Simulation summary

Formula, System, Method, Remark, C_Q(⁶⁷Zn) [MHz], Asymmetry ηQ of the quadrupole coupling tensor
a-InGaZnO4 cooled at a rate of 3 × 10¹² K/s, "Zn atom (with a share of the trapped electrons; neighbours O at 2.06 and 2.08 Å; nearest metal Zn at 2.53 Å; 1.34 Å from the defect) at an O vacancy holding one H (charge -1; as H on metal; the missing O was bonded to 2 Ga and 2 Zn; nearest metals Zn at 1.3 Å, Zn at 1.6 Å, Ga at 2.3 Å, In at 2.8 Å and Ga at 3.2 Å)", LAK on r2SCAN geometries, "such values missed their lab check; a learned potential made the glass; it may ionize in a larger cell; metals trap two of the electrons, and in HSE06 such forms are almost never as stable as charge +1; the sign means little, as η is near 1", 23.5, 0.96